Calculated properties

PtBr2F2 (space group P21/c, #14) | rev-vdW-DF2 | density: 6.48 g/cm^3 | E_hull (compound itself excluded from the hull): 36 meV/atom
GeS (space group P21/c, #14) | r²SCAN+rVV10 | density: 4.04 g/cm^3 | cohesive energy (E_coh): 3.83 eV/atom; vs experimental value: GeS (Pnma): cohesive energy = 715 kJ/mol (heats of formation); GeS (amorphous): density = 3.31 g/cm³ (red-brown form, specific gravity)
MoS (space group P63/m, #176) | r²SCAN+D4 | density: 5.18 g/cm^3 | DOS at E_F: 0.445 per eV per atom
Sr5Ti4NbN10 (space group P4/n, #85) | r²SCAN+rVV10 | density: 4.90 g/cm^3 | E_hull (compound itself excluded from the hull): 14 meV/atom | cohesive energy (E_coh): 5.80 eV/atom | DOS at E_F: 0.11 per eV per atom
La3N4H3 (space group P2/m) | DFT (r2SCAN) | density: 5.29 g/cm^3 | E_hull (compound itself excluded from the hull): 19 meV/atom | cohesive energy (E_coh): 4.87 eV/atom
Hf4InPb2N2 (space group P63/mmc, #194) | DFT (r2SCAN) | density: 12.09 g/cm^3 | cohesive energy (E_coh): 5.71 eV/atom | DOS at E_F: 0.404 per eV per atom
Mg2Zn5AlOF15 (space group Pmm2) | DFT (r2SCAN) | density: 4.39 g/cm^3 | E_hull (compound itself excluded from the hull): 66 meV/atom | cohesive energy (E_coh): 4.24 eV/atom
Zr5Pb2B8 (space group R-3m) | DFT (r2SCAN) | density: 7.87 g/cm^3 | E_hull (compound itself excluded from the hull): 50 meV/atom | cohesive energy (E_coh): 6.42 eV/atom | DOS at E_F: 0.28 per eV per atom